Compound & System & Method & Remark & Result \\
\hline
isolated neutral Te–Ba diatomic system & lowest-energy electronic solution found, vs. two non-interacting atoms & scalar-relativistic CCSD(T) & not checked against measurements; less sure, as one determinant describes the pair poorly & pair interaction energy at an interatomic distance of 0.9 Å 521.8 eV \\
the aqueous reaction HCl + Si(OH)3(OHfF3) → Si(OH)4 + HfF3Cl & undissociated molecules at 1 mol/L in pure water, no explicit solvent & LC-ωPBE-D3(BJ)/SMD//B3LYP-D4 & checked against only a few measurements & free-energy change ΔG from reactants to products at 25 °C -5.1 kJ/mol \\
the aqueous cleavage of the Si-Br bond of SiH(SiH3)2-Br (a cluster model of silicon after a halogen's etch) by OH⁻ & 3 further explicit waters, etchant at 1 mol/L, direct path with no adduct & ωB97M-V/SMD//B3LYP-D4 & this method missed its lab check; no saddle was found, so a constrained structure stands in for it & electronic energy of the transition state relative to the separated reactants (Si-O forms, Si-Br breaks and H transfer) -24.4 kJ/mol \\
bare Cu(111) & bis(ethylcyclopentadienyl)ruthenium adsorbed on a full inhibitor layer of pivalic acid (bound by tBuCOOH → C5H9O2* + ½ H2; 3.4 per nm²), less one molecule per cell,, 1.48 nm² cell & optB88-vdW//r2SCAN+rVV10 & not checked against measurements; the inhibitors move aside, over an unknown barrier & energy of molecular adsorption, with negative values meaning bound -0.80 eV \\
AlN(0001) covered by 3/4 ML NH2 + 1/4 ML NH3 at Al atop sites & band of the less bonded N-H stretch of hydrogen-bonded NH2 bonded to Al (3 modes per cell), cell covering 1.0 square nanometres & r2SCAN+rVV10 & not checked against measurements; the slab has an unscreened polarization field & out-of-plane IR intensity per cell 0.0 km/mol \\
(001)-oriented SrRuO3/P4mm-PbTiO3/SrRuO3 heterostructure with RuO2-terminated electrodes under short-circuit boundary conditions & 9 cation planes thick, ending in PbO, cubic perovskite SrRuO3 strained to fit the film, abrupt single-domain model, at the interface that the polarization points away from & r2SCAN+rVV10 & not checked against measurements & number of contacts from film O to electrode Ru, normalized by interface area 6.6 per nm²; min. contact length (film O to electrode Ru) 1.99 Å; mean contact distance d(O_film–Ru_electrode) 1.99 Å; number of contacts from film Pb to electrode Ru, normalized by interface area 26.6 per nm²; min. contact length (film Pb to electrode Ru) 3.47 Å; mean contact distance d(Pb_film–Ru_electrode) 3.47 Å \\
gaseous TaCl2(OiPr) & name: dichloro(isopropoxo)tantalum & ωB97M-V//ωB97X-D3(BJ) & not checked against measurements; spin-contaminated & adiabatic electron affinity Eea 0.72 eV \\
amorphous SiO2 & reaction Si-O + NH3 → Si-NH2 + H-O of one molecule with one Si-O bond, at the bond with the lowest transition state found & PBE0-D3(BJ) on r2SCAN+rVV10 geometries & barely checked against measurements; a learned potential made the glass; probably about 0.2 eV too low, to judge by coupled cluster on molecules & Ea (from the molecule's lowest state next to the bond) 0.54 eV \\
SiHOC(CF3)(CHC(CF3)(O)) surface species on Rh(211) & - & rev-vdW-DF2 & this method missed its lab check; some starts fell apart, so it may be short-lived & formation energy referenced to gas-phase H2O, CH4, SiH4, HF and H2 5.80 eV \\
amorphous multicomponent oxide with In, Ga and Zn cations in a mole ratio of 2:1:1 & O atom (of a hydroxyl; neighbours Zn at 2.04 Å (which has 4 O), In at 2.14 Å (6 O), Ga at 2.18 Å (5 O); H at 1.022 Å; 1.02 Å from the defect) at interstitial H (charge +1; as a hydroxyl; nearest metals Zn at 2.4 Å, Ga at 2.5 Å, In at 2.6 Å, In at 2.7 Å and In at 2.7 Å) & HSE06 ΔSCF on r2SCAN geometries & a learned potential made the glass; without the cell's charged background, about 0.2 eV higher per unit of positive charge & EB(O 1s) − ⟨EB(O 1s, defect-free film)⟩ 1.36 eV \\
dissociation of gaseous CF3OCF=CF2 into CF3OCFCF and F & parent molecule: perfluoro(methyl vinyl ether) & CCSD(T)//ωB97X-D3(BJ) & not checked against measurements & energy required to break the bond at T = 0 K 5.44 eV \\
gaseous Mo(OH)F4I & - & ωB97X-D3(BJ) & - & dipole moment μ 3.27 D \\